compound	space group	system	functional	result
Ti7V6N12	R-3	-	r2SCAN	compression modulus 226 GPa
Fr2RbScF6	Fm-3m	(110) surface	r2SCAN	ionization potential 7.45 eV
Na3MoN3	C2/m	-	r2SCAN	ρ_calc 3.25 g/cm3; cohesion energy 3.80 eV per atom
Mn4Fe6O15	C2/c	-	HSE06	net magnetization 0.00 μB per atom
potassium ferrite (KFeO2)	P212121	-	r2SCAN+U	ρ_calc 3.38 g/cm3; E_hull (compound itself excluded from the hull) -54 meV atom⁻¹
antimony arsenide (SbAs)	R-3m	start: HSE06	G₀W₀@HSE06 with spin-orbit coupling	energy margin of the class assignment at the G0W0 level 0.80 eV; signed inversion gap at the G0W0 level (negative when bands are inverted) -0.80 eV; lasting inversion energy E_inv at the G_0W_0 level -0.80 eV
Cs6InSb3	P21/m	-	r2SCAN+rVV10	net magnetization 0.00 μB per atom
LaYFe2Rh2GeSi3	P4mm	-	r2SCAN	average volume per atom 17.0 Å3/atom
Ba2(AsO4)F	P21/c	-	r2SCAN	net magnetization 0.00 μB per atom
Mn3CuPo4	I-42m	(102) surface, ISPIN = 1	r2SCAN	specific surface energy 0.32 J m-2
W2GeSi3	Pmma	-	r2SCAN	ΔHf -0.18 eV per atom
RbFe5Ti5F36	P2/m	-	r2SCAN+U	average volume per atom 20.0 Å3/atom